Calculated properties

Within an optimally tuned hybrid (PBE-based), ScAlCO [R-3m] is found to have an excess of the minimum direct energy gap over E_g as predicted by the optimally tuned hybrid of 1.13 eV, an optimally tuned α_SR of 16.3 % and a ⟨r²⟩ − ⟨r⟩² of the Wannier function used for tuning of 2.40 Å². pyrochlore Bi2Sn2O7 [Fd-3m] was studied in an optimally tuned hybrid (PBE-based, with a spin-orbit correction), where its excess of the minimum direct energy gap over E_g as predicted by the optimally tuned hybrid equals 0.31 eV. Within an optimally tuned hybrid (PBE-based, with a spin-orbit correction), NaScGe2O6 [C2/c] is found to have an excess of the minimum direct energy gap over E_g as predicted by the optimally tuned hybrid of 0.07 eV. chalcopyrite ZnSiAs2 was studied in an optimally tuned hybrid (PBE-based, with a spin-orbit correction), where its excess of the minimum direct energy gap over E_g as predicted by the optimally tuned hybrid equals 0.00 eV. KAlTe2 [I4/mcm] was studied in an optimally tuned hybrid (PBE-based, with a spin-orbit correction), where its excess of the minimum direct energy gap over E_g as predicted by the optimally tuned hybrid equals 0.28 eV. fersmite (CaNb2O6) was studied in an optimally tuned hybrid (PBE-based, with a spin-orbit correction), where its excess of the minimum direct energy gap over E_g as predicted by the optimally tuned hybrid equals 0.07 eV. Within an optimally tuned hybrid (PBE-based, with a spin-orbit correction), SrP3 [C2/m] is found to have an excess of the minimum direct energy gap over E_g as predicted by the optimally tuned hybrid of 0.00 eV. Lu2UO6 [P2/c] was studied in an optimally tuned hybrid (PBE-based, with a spin-orbit correction), where its excess of the minimum direct energy gap over E_g as predicted by the optimally tuned hybrid equals 0.00 eV. MgSnAsP [I212121] was studied in an optimally tuned hybrid (PBE-based, with a spin-orbit correction), where its excess of the minimum direct energy gap over E_g as predicted by the optimally tuned hybrid equals 0.00 eV. CdZn4Te4Se [Imm2] was studied in an optimally tuned hybrid (PBE-based, with a spin-orbit correction), where its excess of the minimum direct energy gap over E_g as predicted by the optimally tuned hybrid equals 0.00 eV. Mg3MoO6 [R-3] was studied in an optimally tuned hybrid (PBE-based, with a spin-orbit correction), where its excess of the minimum direct energy gap over E_g as predicted by the optimally tuned hybrid equals 0.12 eV. chalcopyrite AgAlTe2 was studied in an optimally tuned hybrid (PBE-based, with a spin-orbit correction), where its excess of the minimum direct energy gap over E_g as predicted by the optimally tuned hybrid equals 0.00 eV. Li4C3 [C2/m] was studied in an optimally tuned hybrid (PBE-based), where its excess of the minimum direct energy gap over E_g as predicted by the optimally tuned hybrid equals 1.27 eV, its optimally tuned α_SR equals 24.7 % and its ⟨r²⟩ − ⟨r⟩² of the Wannier function used for tuning equals 4.26 Å². Within an optimally tuned hybrid (PBE-based), Ca2V2O7 [P-1] is found to have an excess of the minimum direct energy gap over E_g as predicted by the optimally tuned hybrid of 0.04 eV, an optimally tuned α_SR of 23.5 % and a ⟨r²⟩ − ⟨r⟩² of the Wannier function used for tuning of 1.04 Å². Within an optimally tuned hybrid (PBE-based, with a spin-orbit correction), Zn5Se4S [R3m] is found to have an excess of the minimum direct energy gap over E_g as predicted by the optimally tuned hybrid of 0.00 eV. Within an optimally tuned hybrid (PBE-based, with a spin-orbit correction), Sr2LaBiO6 [P21/c] is found to have an excess of the minimum direct energy gap over E_g as predicted by the optimally tuned hybrid of 0.43 eV. Within an optimally tuned hybrid (PBE-based, with a spin-orbit correction), wurtzite-stannite Cu2ZnGeS4 [Pmn21] is found to have an excess of the minimum direct energy gap over E_g as predicted by the optimally tuned hybrid of 0.00 eV. Within an optimally tuned hybrid (PBE-based, with a spin-orbit correction), Cd3ZnS4 [P-43m] is found to have an excess of the minimum direct energy gap over E_g as predicted by the optimally tuned hybrid of 0.00 eV. Sr3Al2O6 [P1] was studied in an optimally tuned hybrid (PBE-based, with a spin-orbit correction), where its excess of the minimum direct energy gap over E_g as predicted by the optimally tuned hybrid equals 0.00 eV. CuNbN2 [R-3m] was studied in an optimally tuned hybrid (PBE-based, with a spin-orbit correction), where its excess of the minimum direct energy gap over E_g as predicted by the optimally tuned hybrid equals 0.34 eV. BaGa2GeS6 [P1] was studied in an optimally tuned hybrid (PBE-based, with a spin-orbit correction), where its excess of the minimum direct energy gap over E_g as predicted by the optimally tuned hybrid equals 0.06 eV. AgInSeS [I212121] was studied in an optimally tuned hybrid (PBE-based, with a spin-orbit correction), where its excess of the minimum direct energy gap over E_g as predicted by the optimally tuned hybrid equals 0.00 eV. MgIn2GeO6 [R3] was studied in an optimally tuned hybrid (PBE-based, with a spin-orbit correction), where its excess of the minimum direct energy gap over E_g as predicted by the optimally tuned hybrid equals 0.03 eV. Within an optimally tuned hybrid (PBE-based, with a spin-orbit correction), Li3SbS4 [Pmn21] is found to have an excess of the minimum direct energy gap over E_g as predicted by the optimally tuned hybrid of 0.06 eV. K2Ga4O7 [P-31m] was studied in an optimally tuned hybrid (PBE-based, with a spin-orbit correction), where its excess of the minimum direct energy gap over E_g as predicted by the optimally tuned hybrid equals 0.04 eV. Nb2As4O15 [P21] was studied in an optimally tuned hybrid (PBE-based, with a spin-orbit correction), where its excess of the minimum direct energy gap over E_g as predicted by the optimally tuned hybrid equals 0.07 eV. Within an optimally tuned hybrid (PBE-based, with a spin-orbit correction), ZnSc2Se4 [Fd-3m] is found to have an excess of the minimum direct energy gap over E_g as predicted by the optimally tuned hybrid of 0.00 eV. Within an optimally tuned hybrid (PBE-based, with a spin-orbit correction), Ba2Sb2O7 [Imma] is found to have an excess of the minimum direct energy gap over E_g as predicted by the optimally tuned hybrid of 0.35 eV. Within an optimally tuned hybrid (PBE-based), 3C-SiC [F-43m] is found to have an excess of the minimum direct energy gap over E_g as predicted by the optimally tuned hybrid of 3.47 eV, an optimally tuned α_SR of 24.2 % and a ⟨r²⟩ − ⟨r⟩² of the Wannier function used for tuning of 2.15 Å². Ba2ZnO3 [C2/c] was studied in an optimally tuned hybrid (PBE-based, with a spin-orbit correction), where its excess of the minimum direct energy gap over E_g as predicted by the optimally tuned hybrid equals 0.01 eV. Cd3Se2S [Cc] was studied in an optimally tuned hybrid (PBE-based, with a spin-orbit correction), where its excess of the minimum direct energy gap over E_g as predicted by the optimally tuned hybrid equals 0.00 eV. Ag2GeS3 [Cmc21] was studied in an optimally tuned hybrid (PBE-based, with a spin-orbit correction), where its excess of the minimum direct energy gap over E_g as predicted by the optimally tuned hybrid equals 0.16 eV.